| Formula | Case | Theory | Remark | log₁₀ of the uptake-rate ratio of TiN(100) to Si₃N₄ at 150 °C | log₁₀ of the uptake-rate ratio of TiN(100) to Si₃N₄ at 250 °C | log₁₀ of the uptake-rate ratio of TiN(100) to Si₃N₄ at 350 °C |
|---|---|---|---|---|---|---|
| clean (100) face of TiN versus amorphous Si₃N₄ carrying 4.3 NH₂ and 4.3 NH groups per square nanometer | initial uptake of bis(ethylcyclopentadienyl)ruthenium after the inhibitor butanal (100 Pa; a layer with a one-molecule gap in each cell wherever it stays), p_precursor = 10 Pa | transition-state theory on optB88-vdW//r²SCAN+rVV10 (no better than guessing on published processes) | r2SCAN+rVV10 missed its lab check on sticking probabilities; first steps on ideal surfaces, not a film's selectivity; one patch of a glass that a learned potential made; the slab has a lower form; this approach missed its lab check on selectivity; uptake on Si3N4 is rough; uptake on TiN(100) is rough | -0.9 | -0.7 | -0.4 |